{"compound": "ordered PbS0.5Se0.5", "system": "nanosheet, in-plane ε_xx = ε_yy = +2%", "method": "r²SCAN", "electron affinity [eV]": 2.89}